Relaxed structures from a DFT study of interstitial Al at the perfect 60° dislocation in Si (Fd-3m)

They can include metastable forms and reference structures, such as a clean host or a free molecule. Learned potentials proposed many of the starting structures, and made any amorphous part.

The defect in the dipole's cell (AlSi576, charge +1), relaxed in r2SCAN:
577
Lattice="18.2425 -18.9558 -1.0481 21.6862 18.9558 0.6063 0 0 15.3992" pbc="T T T"
Si 23.8 -0.409 -0.173
Si 25.927 0.455 -0.16
Si 17.626 -2.762 -0.058
Si 19.825 -16.201 0.01
Si 22.11 -15.403 0.023
Si 15.476 -3.598 0.009
Si 22.1 -3.564 -0.03
Si 24.307 -2.742 -0.007
Si 15.484 -15.432 0.065
Si 15.638 -13.081 0.134
Si 22.274 -13.034 0.072
Si 17.844 -12.25 0.088
Si 24.548 -12.272 0.114
Si 17.89 -9.891 0.107
Si 24.593 -9.878 0.111
Si 20.101 -9.087 0.083
Si 13.5 -6.832 0.145
Si 20.046 -6.725 0.053
Si 26.842 -6.653 0.128
Si 15.642 -5.951 0.088
Si 22.258 -5.929 0.053
Si 29.096 -3.314 0.15
Si 11.3 -3.179 0.144
Si 13.541 -9.15 0.174
Si 26.85 -9.079 0.171
Si 29.096 -5.768 0.191
Si 11.342 -9.879 0.341
Si 10.893 -0.931 0.332
Si 31.536 -2.636 0.354
Si 32.233 -0.331 0.441
Si 9.129 -6.142 0.481
Si 38.805 -0.428 0.516
Si 34.508 0.4 0.517
Si 6.914 -6.781 0.602
Si 9.145 -3.856 0.587
Si 34.951 2.734 0.728
Si 4.991 -2.747 0.755
Si 30.796 3.846 0.892
Si 33.027 6.772 0.878
Si 5.435 -0.412 0.969
Si 7.71 0.309 1.039
Si 1.153 0.411 0.975
Si 30.812 6.132 0.996
Si 8.4 2.618 1.135
Si 28.597 9.869 1.138
Si 29.051 0.913 1.164
Si 28.641 3.162 1.32
Si 10.842 3.287 1.344
Si 10.841 5.741 1.299
Si 26.435 6.819 1.325
Si 13.089 9.053 1.321
Si 26.398 9.138 1.3
Si 24.303 13.068 1.347
Si 17.676 5.912 1.433
Si 24.292 5.941 1.392
Si 13.095 6.629 1.364
Si 19.887 6.71 1.431
Si 19.837 9.073 1.4
Si 15.343 9.861 1.374
Si 22.047 9.879 1.374
Si 22.097 12.238 1.394
Si 15.393 12.257 1.371
Si 17.667 13.018 1.413
Si 24.458 15.419 1.417
Si 15.622 2.724 1.498
Si 22.302 2.748 1.541
Si 17.829 3.546 1.517
Si 24.449 3.589 1.473
Si 17.836 15.385 1.465
Si 20.122 16.186 1.475
Si 13.976 -0.458 1.677
Si 20.528 -0.416 1.732
Si 16.114 0.387 1.667
Si 22.701 0.406 1.741
Si 27.186 -0.299 1.756
Si 18.759 -15.399 1.945
Si 18.754 -3.57 1.883
Si 25.54 -3.502 1.948
Si 14.377 -2.808 1.929
Si 20.937 -2.762 1.873
Si 16.523 -16.238 1.968
Si 18.929 -13.039 2.002
Si 21.168 -12.239 1.998
Si 21.219 -9.871 2.008
Si 16.796 -9.098 2.037
Si 23.457 -9.083 2.025
Si 16.737 -6.745 2.013
Si 23.418 -6.703 1.989
Si 18.921 -5.93 1.97
Si 25.653 -5.887 2.027
Si 12.365 -3.907 2.048
Si 27.781 -2.614 2.005
Si 14.578 -12.261 2.067
Si 14.612 -9.925 2.095
Si 27.974 -9.924 2.115
Si 30.231 -6.624 2.142
Si 12.437 -6.189 2.123
Si 32.52 -5.884 2.244
Si 10.238 -9.161 2.304
Si 32.643 -3.498 2.284
Si 34.989 -2.763 2.347
Si 31.176 0.714 2.263
Si 10.231 -6.861 2.366
Si 35.504 -0.433 2.437
Si 8.126 -2.952 2.547
Si 37.773 0.381 2.454
Si 5.866 -5.963 2.551
Si 5.939 -3.637 2.648
Si 33.959 3.616 2.669
Si 10.847 -0.899 2.777
Si 31.755 2.939 2.756
Si 34.058 5.946 2.773
Si 2.192 -0.399 2.901
Si 4.48 0.404 2.939
Si 8.569 -0.67 2.96
Si 4.954 2.741 2.996
Si 29.717 6.832 2.971
Si 29.699 9.134 3.033
Si 7.3 3.463 3.062
Si 7.42 5.855 3.095
Si 27.548 6.059 3.23
Si 9.709 6.596 3.2
Si 11.963 9.898 3.224
Si 25.309 9.935 3.221
Si 12.149 2.623 3.324
Si 27.636 3.736 3.345
Si 14.287 5.874 3.309
Si 16.52 6.691 3.345
Si 23.187 6.733 3.315
Si 16.482 9.072 3.309
Si 23.136 9.086 3.292
Si 18.721 9.858 3.325
Si 18.775 12.226 3.336
Si 25.346 12.262 3.256
Si 21.015 13.028 3.33
Si 25.554 2.8 3.409
Si 14.396 3.492 3.387
Si 21.172 3.559 3.447
Si 21.006 5.918 3.362
Si 21.192 15.388 3.39
Si 23.435 16.219 3.371
Si 12.69 0.304 3.505
Si 18.991 2.748 3.464
Si 17.221 -0.425 3.635
Si 19.384 0.401 3.63
Si 23.918 -0.394 3.682
Si 26.081 0.489 3.677
Si 22.106 -3.556 3.818
Si 17.635 -2.767 3.799
Si 24.321 -2.741 3.842
Si 19.821 -16.198 3.86
Si 15.469 -15.431 3.9
Si 22.104 -15.396 3.872
Si 22.272 -13.03 3.921
Si 17.842 -12.252 3.936
Si 20.101 -9.086 3.931
Si 20.049 -6.721 3.899
Si 15.642 -5.957 3.943
Si 22.262 -5.924 3.9
Si 15.489 -3.602 3.854
Si 11.222 -2.999 3.857
Si 15.632 -13.077 3.972
Si 24.545 -12.268 3.961
Si 17.889 -9.891 3.955
Si 24.592 -9.876 3.959
Si 26.848 -9.078 4.019
Si 26.838 -6.653 3.974
Si 29.089 -5.766 4.036
Si 29.081 -3.315 3.985
Si 13.546 -9.182 4.054
Si 13.513 -6.872 4.05
Si 11.34 -9.902 4.196
Si 31.505 -2.642 4.187
Si 32.071 -0.31 4.2
Si 9.138 -6.096 4.319
Si 34.41 0.409 4.325
Si 6.924 -6.755 4.444
Si 9.137 -3.798 4.412
Si 38.803 -0.432 4.368
Si 5.017 -2.748 4.621
Si 34.927 2.734 4.558
Si 33.018 6.746 4.734
Si 1.133 0.417 4.819
Si 30.804 3.792 4.761
Si 5.538 -0.424 4.86
Si 30.804 6.09 4.857
Si 7.882 0.288 4.977
Si 8.434 2.624 4.995
Si 28.602 9.892 4.982
Si 26.424 6.862 5.123
Si 26.395 9.172 5.124
Si 10.857 3.296 5.202
Si 10.848 5.746 5.153
Si 24.295 5.951 5.233
Si 13.098 6.634 5.213
Si 13.089 9.059 5.169
Si 15.345 9.858 5.226
Si 22.048 9.879 5.225
Si 22.099 12.239 5.246
Si 15.394 12.25 5.224
Si 24.309 13.062 5.208
Si 15.611 2.723 5.345
Si 28.711 3.004 5.291
Si 24.444 3.599 5.318
Si 17.673 5.908 5.285
Si 19.885 6.707 5.284
Si 19.837 9.072 5.252
Si 17.667 13.014 5.263
Si 17.836 15.38 5.313
Si 24.475 15.417 5.281
Si 20.118 16.184 5.324
Si 22.302 2.755 5.384
Si 17.825 3.541 5.367
Si 13.843 -0.504 5.5
Si 16.009 0.376 5.501
Si 20.556 -0.413 5.564
Si 22.721 0.413 5.556
Si 18.762 -3.572 5.737
Si 20.945 -2.76 5.723
Si 27.237 -0.327 5.663
Si 16.505 -16.233 5.812
Si 18.75 -15.403 5.795
Si 21.165 -12.242 5.849
Si 23.415 -6.707 5.839
Si 18.931 -5.93 5.821
Si 12.292 -3.739 5.811
Si 25.537 -3.511 5.8
Si 14.379 -2.812 5.766
Si 18.925 -13.042 5.853
Si 14.596 -12.275 5.922
Si 21.216 -9.873 5.858
Si 16.802 -9.096 5.888
Si 23.455 -9.087 5.876
Si 16.747 -6.741 5.864
Si 12.388 -6.063 5.939
Si 25.65 -5.894 5.879
Si 27.782 -2.641 5.86
Si 14.63 -9.949 5.955
Si 27.974 -9.919 5.963
Si 30.229 -6.615 5.989
Si 10.242 -9.144 6.144
Si 32.518 -5.874 6.09
Si 32.641 -3.484 6.118
Si 10.223 -6.841 6.206
Si 34.986 -2.757 6.189
Si 31.368 0.659 6.209
Si 35.456 -0.42 6.252
Si 37.748 0.386 6.289
Si 29.083 0.896 6.324
Si 5.883 -5.958 6.406
Si 8.187 -2.951 6.421
Si 5.984 -3.628 6.512
Si 34.002 3.625 6.529
Si 31.816 2.937 6.622
Si 34.075 5.951 6.628
Si 2.171 -0.395 6.727
Si 4.441 0.416 6.747
Si 4.953 2.747 6.836
Si 29.711 6.852 6.81
Si 8.771 -0.727 6.917
Si 7.3 3.479 6.902
Si 7.419 5.865 6.94
Si 29.703 9.152 6.875
Si 27.505 6.183 7.05
Si 9.708 6.603 7.048
Si 27.574 3.901 7.113
Si 23.142 9.087 7.143
Si 11.962 9.904 7.074
Si 25.326 9.912 7.083
Si 25.364 12.249 7.113
Si 12.152 2.592 7.183
Si 25.557 2.815 7.243
Si 14.392 3.482 7.239
Si 14.283 5.867 7.16
Si 21.014 5.916 7.212
Si 16.516 6.686 7.196
Si 23.197 6.734 7.165
Si 16.48 9.066 7.159
Si 18.718 9.856 7.175
Si 18.771 12.224 7.186
Si 21.01 13.025 7.18
Si 21.184 15.385 7.236
Si 23.42 16.223 7.213
Si 18.994 2.747 7.312
Si 21.177 3.556 7.298
Si 17.22 -0.42 7.448
Si 12.753 0.278 7.428
Si 23.836 -0.395 7.528
Si 19.395 0.4 7.455
Si 25.97 0.476 7.491
Si 17.626 -2.762 7.641
Si 19.824 -16.201 7.708
Si 22.11 -15.403 7.722
Si 15.477 -3.598 7.708
Si 22.107 -3.558 7.67
Si 24.316 -2.734 7.688
Si 15.481 -15.432 7.765
Si 15.637 -13.081 7.833
Si 22.274 -13.034 7.771
Si 24.548 -12.272 7.813
Si 17.843 -12.25 7.788
Si 17.89 -9.89 7.807
Si 24.594 -9.877 7.81
Si 20.102 -9.085 7.783
Si 13.5 -6.833 7.845
Si 20.05 -6.722 7.752
Si 26.842 -6.651 7.825
Si 15.642 -5.951 7.787
Si 22.262 -5.924 7.752
Si 29.096 -3.31 7.839
Si 11.3 -3.179 7.843
Si 13.541 -9.151 7.874
Si 26.85 -9.078 7.87
Si 29.094 -5.764 7.892
Si 11.342 -9.88 8.041
Si 31.535 -2.645 8.045
Si 10.893 -0.932 8.032
Si 32.217 -0.34 8.128
Si 9.129 -6.142 8.181
Si 38.8 -0.426 8.208
Si 34.494 0.4 8.221
Si 6.914 -6.782 8.302
Si 9.145 -3.856 8.287
Si 34.945 2.735 8.425
Si 4.991 -2.747 8.455
Si 30.801 3.841 8.583
Si 33.027 6.769 8.577
Si 5.436 -0.412 8.668
Si 7.711 0.309 8.738
Si 1.149 0.412 8.671
Si 30.812 6.129 8.696
Si 29.035 0.938 8.757
Si 8.401 2.618 8.834
Si 28.597 9.869 8.837
Si 28.64 3.178 9.021
Si 10.842 3.288 9.043
Si 10.841 5.741 8.998
Si 26.437 6.82 9.028
Si 13.088 9.057 9.016
Si 26.399 9.139 9.004
Si 24.303 13.067 9.047
Si 17.676 5.912 9.133
Si 24.293 5.943 9.09
Si 13.094 6.631 9.061
Si 19.887 6.709 9.13
Si 19.837 9.072 9.099
Si 15.343 9.86 9.074
Si 22.047 9.878 9.074
Si 22.097 12.237 9.093
Si 15.392 12.255 9.071
Si 17.666 13.019 9.112
Si 24.459 15.418 9.116
Si 15.621 2.724 9.196
Si 22.304 2.751 9.24
Si 17.828 3.546 9.215
Si 24.451 3.592 9.164
Si 17.835 15.387 9.16
Si 20.12 16.187 9.173
Si 13.975 -0.459 9.376
Si 20.534 -0.414 9.428
Si 16.114 0.387 9.365
Si 22.709 0.409 9.434
Si 27.2 -0.291 9.471
Si 18.761 -15.398 9.644
Si 18.754 -3.57 9.582
Si 25.536 -3.499 9.65
Si 14.376 -2.809 9.628
Si 20.938 -2.761 9.571
Si 16.525 -16.236 9.666
Si 18.931 -13.038 9.701
Si 21.17 -12.238 9.697
Si 21.22 -9.869 9.707
Si 16.796 -9.099 9.737
Si 23.459 -9.081 9.725
Si 16.737 -6.745 9.713
Si 23.42 -6.7 9.689
Si 18.922 -5.93 9.669
Si 25.658 -5.887 9.729
Si 12.364 -3.908 9.747
Si 27.792 -2.625 9.708
Si 14.577 -12.263 9.767
Si 14.611 -9.926 9.795
Si 27.974 -9.925 9.813
Si 30.23 -6.627 9.84
Si 12.436 -6.19 9.823
Si 32.519 -5.886 9.945
Si 10.237 -9.163 10.003
Si 32.647 -3.498 9.973
Si 34.993 -2.761 10.046
Si 31.178 0.723 9.959
Si 10.23 -6.863 10.066
Si 35.511 -0.432 10.13
Si 8.126 -2.951 10.247
Si 37.779 0.382 10.151
Si 5.865 -5.963 10.25
Si 5.939 -3.637 10.348
Si 33.957 3.611 10.371
Si 10.847 -0.899 10.477
Si 31.743 2.952 10.469
Si 34.055 5.944 10.474
Si 2.191 -0.399 10.597
Si 4.48 0.404 10.636
Si 8.569 -0.67 10.659
Si 4.954 2.741 10.694
Si 29.716 6.829 10.67
Si 29.698 9.133 10.733
Si 7.3 3.463 10.761
Si 7.42 5.854 10.794
Si 27.55 6.052 10.934
Si 9.709 6.595 10.899
Si 11.963 9.896 10.923
Si 25.309 9.936 10.923
Si 12.149 2.623 11.023
Si 14.286 5.875 11.007
Si 16.52 6.69 11.045
Si 23.187 6.73 11.015
Si 16.482 9.07 11.009
Si 23.136 9.084 10.992
Si 18.721 9.858 11.024
Si 18.775 12.226 11.034
Si 25.345 12.262 10.957
Si 21.015 13.028 11.029
Si 25.546 2.807 11.109
Si 14.395 3.492 11.085
Si 21.17 3.56 11.145
Si 27.637 3.724 11.052
Si 21.004 5.918 11.061
Si 21.191 15.388 11.087
Si 23.435 16.219 11.07
Si 12.69 0.304 11.204
Si 18.989 2.747 11.162
Si 17.22 -0.425 11.332
Si 19.382 0.401 11.325
Si 23.899 -0.398 11.386
Al 29.196 -0.432 11.45
Si 26.058 0.497 11.39
Si 22.102 -3.558 11.518
Si 17.634 -2.768 11.497
Si 24.316 -2.741 11.543
Si 19.823 -16.198 11.559
Si 15.481 -15.423 11.6
Si 22.105 -15.396 11.571
Si 22.271 -13.031 11.62
Si 17.846 -12.248 11.635
Si 20.103 -9.085 11.631
Si 20.049 -6.721 11.599
Si 15.641 -5.958 11.643
Si 22.262 -5.924 11.6
Si 15.488 -3.603 11.553
Si 11.222 -3 11.557
Si 15.636 -13.071 11.672
Si 24.545 -12.27 11.66
Si 17.891 -9.889 11.655
Si 24.591 -9.878 11.658
Si 26.846 -9.084 11.719
Si 13.512 -6.873 11.749
Si 26.835 -6.661 11.677
Si 29.092 -5.8 11.748
Si 29.081 -3.325 11.693
Si 13.544 -9.183 11.753
Si 11.338 -9.903 11.896
Si 31.523 -2.639 11.884
Si 32.139 -0.297 11.905
Si 9.137 -6.097 12.018
Si 34.471 0.425 12.039
Si 6.923 -6.756 12.143
Si 9.136 -3.798 12.111
Si 38.809 -0.433 12.064
Si 5.016 -2.748 12.321
Si 34.941 2.75 12.263
Si 33.017 6.744 12.435
Si 1.136 0.417 12.516
Si 30.794 3.795 12.473
Si 5.537 -0.423 12.559
Si 30.801 6.094 12.56
Si 7.881 0.288 12.676
Si 8.434 2.624 12.695
Si 28.6 9.891 12.681
Si 26.424 6.857 12.825
Si 26.395 9.168 12.823
Si 10.857 3.295 12.902
Si 10.848 5.745 12.852
Si 24.294 5.946 12.935
Si 13.098 6.633 12.913
Si 13.09 9.057 12.868
Si 15.345 9.857 12.926
Si 22.048 9.878 12.925
Si 22.099 12.238 12.945
Si 15.395 12.25 12.923
Si 24.309 13.064 12.907
Si 15.61 2.723 13.044
Si 28.711 2.98 13
Si 24.438 3.591 13.026
Si 17.672 5.908 12.984
Si 19.884 6.707 12.983
Si 19.836 9.072 12.951
Si 17.668 13.013 12.962
Si 17.838 15.378 13.011
Si 24.474 15.418 12.98
Si 20.12 16.183 13.022
Si 22.293 2.754 13.084
Si 17.824 3.54 13.066
Si 13.843 -0.504 13.199
Si 16.009 0.375 13.2
Si 20.542 -0.416 13.261
Si 22.703 0.412 13.258
Si 18.758 -3.574 13.436
Si 20.94 -2.763 13.423
Si 27.211 -0.322 13.408
Si 16.511 -16.232 13.512
Si 18.754 -15.402 13.495
Si 21.167 -12.242 13.549
Si 23.413 -6.707 13.54
Si 18.929 -5.932 13.52
Si 12.292 -3.739 13.51
Si 25.526 -3.515 13.501
Si 14.379 -2.812 13.465
Si 18.926 -13.041 13.552
Si 14.596 -12.276 13.622
Si 21.216 -9.873 13.558
Si 16.801 -9.097 13.588
Si 23.456 -9.088 13.576
Si 16.746 -6.742 13.564
Si 12.388 -6.064 13.639
Si 25.65 -5.898 13.581
Si 27.775 -2.649 13.575
Si 14.629 -9.95 13.655
Si 27.975 -9.921 13.664
Si 30.235 -6.629 13.697
Si 10.24 -9.145 13.844
Si 32.519 -5.872 13.786
Si 32.646 -3.477 13.831
Si 10.221 -6.842 13.905
Si 34.995 -2.757 13.89
Si 31.386 0.656 13.913
Si 35.488 -0.426 13.965
Si 37.769 0.384 13.99
Si 5.883 -5.958 14.106
Si 8.187 -2.951 14.12
Si 29.087 0.884 14.095
Si 5.983 -3.628 14.212
Si 34.003 3.624 14.234
Si 31.812 2.944 14.33
Si 34.073 5.951 14.329
Si 2.171 -0.395 14.428
Si 4.44 0.416 14.447
Si 4.952 2.747 14.536
Si 29.707 6.852 14.513
Si 8.77 -0.727 14.617
Si 7.3 3.478 14.601
Si 7.418 5.864 14.64
Si 29.7 9.152 14.574
Si 27.504 6.169 14.748
Si 9.708 6.602 14.748
Si 27.568 3.883 14.819
Si 23.142 9.086 14.842
Si 11.966 9.895 14.777
Si 25.326 9.912 14.781
Si 25.363 12.249 14.812
Si 12.152 2.591 14.883
Si 14.392 3.482 14.94
Si 14.283 5.867 14.86
Si 21.012 5.916 14.912
Si 16.516 6.685 14.896
Si 23.196 6.733 14.866
Si 16.48 9.066 14.859
Si 18.718 9.856 14.875
Si 18.772 12.223 14.885
Si 21.01 13.025 14.879
Si 21.184 15.385 14.936
Si 23.42 16.224 14.913
Si 18.991 2.747 15.012
Si 25.548 2.801 14.953
Si 21.174 3.556 15
Si 17.216 -0.421 15.148
Si 12.754 0.278 15.128
Si 19.391 0.4 15.157
